Calculated properties

Q: What does optB88-vdW give for Al substituting for Ti in 1T-TiSe2 [P-3m1] (1 in 9) (remark: doubtful: it includes the strain energy of another functional's geometry)?
A: The ΔE_sub is 1.54 eV.

Q: What does PBE+D3(BJ) give for V substituting for Zr in ZrCl3 [P63/mcm] (1 in 6)?
A: The ΔE_sub is 1.44 eV.

Q: What does vdW-DF2 give for Cu_Ni in TiNiSn [I4̄m2] (+0.75% biaxial strain in the (001) plane, 1/8 doping) (remark: doubtful: it includes the strain energy of another functional's geometry)?
A: The ΔE_sub is 1.27 eV.

Q: What does PET-OMat-S (machine-learned potential) give for In_Sn in SnSi₂O₆ [C2] (1/4 substitution)?
A: The ΔE_sub is 1.63 eV.

Q: What does DFT (LDA) give for I_Se (site 2 of 2) in ordered ZnS₀.₅Se₀.₅ [P3m1] (1/8 substitution) (remark: doubtful: it includes the strain energy of another functional's geometry)?
A: The ΔE_sub is 1.86 eV.

Q: What does MACE-MPA-0+D3(BJ) (machine-learned potential) give for Cr_Mo (next to 5 S and 1 Se) in ordered W₀.₅Mo₀.₅S₁.₂₅Se₀.₇₅ [Cm] (1/4 substitution)?
A: The ΔE_sub is 1.26 eV.

Task: estimate the DFT (PBEsol) result for Pb_As (next to 3 Ca and 6 Cd) in Ca₂Cd₂AlAs [P6̄] (1/6 substitution) (remark: doubtful).
Answer: ΔE_sub 0.68 eV

Task: estimate the SevenNet-l3i5 (machine-learned potential) result for B_N in Hf₄CN₂ [I4/mmm] (1/10 substitution).
Answer: ΔE_sub 2.51 eV